Simulation summary

Compound; Space group; System; Theory; Result
Ba2Ge3; Cmcm; -; r2SCAN meta-GGA; ΔHf -0.61 eV per atom
CaAu2Zn4; P4_2/mnm; -; r2SCAN meta-GGA; "λ at the reflectance dip 480 nm; reflectance at the dip 62 %"
K3Ca2HgF9; P-3m1; -; HSE06 hybrid DFT; calculated Eg 5.61 eV
La2FeO5; Pnma; -; r2SCAN+U; "slope of ln(magnetic moment) vs. ln(volume) 0.20; bulk modulus 113 GPa"
Ca2AgGa4Al3; P-4m2; -; r2SCAN meta-GGA; "L* (CIELAB colour) 79; color coordinate a* 0.00; CIE b* -6; CIELAB chroma 6"
K3PuI6; P2_1/c; -; r2SCAN+U; "absolute local spin moment on Pu including SOC 4.76 μ_B; spin contribution to the total magnetic moment with SOC 4.86 μB per formula unit"
Cs2NaCeBr6; Fm-3m; -; r2SCAN+U; "cesium electric field gradient (Vzz) 0.00 ×10²¹ V/m²; sodium electric field gradient (Vzz) 0.00 ×10²¹ V/m²; cerium electric field gradient (Vzz) 0.00 ×10²¹ V/m²; bromine electric field gradient (Vzz) 5.53 ×10²¹ V/m²; electric field gradient asymmetry η at the bromine nucleus 0.00; magnitude of e²qQ/h at the Br site 41.3 MHz"
SrSc5In3; P63/mcm; -; r2SCAN meta-GGA; "average partial charge on strontium by Bader partitioning 1.08 e; average partial charge on scandium by Bader partitioning 1.23 e; average partial charge on indium by Bader partitioning -2.41 e"
Y2SnC; R-3m; -; r2SCAN meta-GGA; "reflectance at 450 nm 43 %; reflectance at 550 nm 49 %; reflectance at 633 nm 50 %; reflectance at 650 nm 51 %"
YPdZn; P-62m; -; r2SCAN meta-GGA; "reflectance at 450 nm 46 %; reflectance at 550 nm 48 %; reflectance at 633 nm 59 %; reflectance at 650 nm 60 %"
La5CoIn; P4/mmm; -; r2SCAN meta-GGA; "cobalt electric field gradient (Vzz) -0.11 ×10²¹ V/m²; electric field gradient asymmetry η at the cobalt nucleus 0.00; magnitude of e²qQ/h at the Co site 1.11 MHz; maximum cobalt nuclear quadrupole resonance (NQR) frequency 0.237 MHz; indium electric field gradient (Vzz) -0.84 ×10²¹ V/m²; electric field gradient asymmetry η at the indium nucleus 0.00"
half-Heusler TmNiSb; -; Sb-121 Moessbauer spectrometry; r2SCAN meta-GGA; "Sb isomer shift δ (vs. InSb) 2.35 mm/s; antimony nuclear quadrupole coupling e²Qq 0.00 mm/s"
Ag4Zn; I4/mmm; -; r2SCAN meta-GGA; ΔHf -0.01 eV per atom
ordered BaPd2As1.5P0.5; P-4m2; -; r2SCAN meta-GGA; "ε″ (interband, 0.5 eV) 47; ε″ (interband, 0.75 eV) 30; ε″ (interband, 1 eV) 33; ε″ (interband, 1.25 eV) 23; ε″ (interband, 1.5 eV) 13; ε″ (interband, 2 eV) 7.0"
BaAg2GeSe4; I222; -; r2SCAN+rVV10; effective mass of electrons 0.44 m₀
Sr2Ir3ZnSi4; P-4m2; -; r2SCAN meta-GGA; "free-carrier plasma energy without interband screening 4.29 eV; lowest principal unscreened plasma frequency 2.84 eV; lowest plasmon frequency 16.30 eV; negative of the ratio of the real to the imaginary part of the permittivity at 633 nm 0.97; fraction of incident sunlight absorbed by an opaque specimen 35 %; visible light transmittance of a 10 nm film 40 %"
KLiNpBr6; P-31c; -; r2SCAN+U; volume 35.2 Å3/atom
Ba3Te2; R-3m; -; r2SCAN+rVV10; "λ at the reflectance dip 670 nm; reflectance at the dip 12 %"
LaRh2In5; Immm; -; r2SCAN meta-GGA; "plasma frequency ωp 4.19 eV; √⟨v_F²⟩ 5.82 ×10⁵ m/s; resistivity–mean free path product (ρλ) 17.5 ×10⁻¹⁶ Ω m²; plasma frequency along the direction where it is lowest 3.46 eV; max. plasma freq. 4.60 eV; product of resistivity and electron mean free path along the most favourable axis 14.9 ×10⁻¹⁶ Ω m²"
Ca2WO5; P2_1/c; -; r2SCAN meta-GGA; incompressibility 123 GPa
KCdSb; P4/nmm; -; r2SCAN+rVV10; "average QTAIM atomic volume of K 23.4 Å3; average QTAIM atomic volume of Cd 23.3 Å3; average QTAIM atomic volume of Sb 47.4 Å3"
Tl4CaPu3O12; Im-3m; -; r2SCAN+U; "absolute difference between majority- and minority-spin VBM energies 0.29 eV; absolute difference between majority- and minority-spin CBM energies 0.91 eV"
ScCuAu; I4mm; -; r2SCAN meta-GGA; "small-sphere absorption in water over the 400–700 nm range 15 μm²/μm³; small-sphere absorption in water over the 700–1350 nm range 6.7 μm²/μm³"
Nb4GaGe; P4/mcc; -; r2SCAN meta-GGA; "Nb-4d N(EF) per eV per Nb atom 0.83; Ga-4s N(EF) per eV per Ga atom 0.008; Ga-4p N(EF) per eV per Ga atom 0.076; Ge-4s N(EF) per eV per Ge atom 0.006; Ge-4p N(EF) per eV per Ge atom 0.067"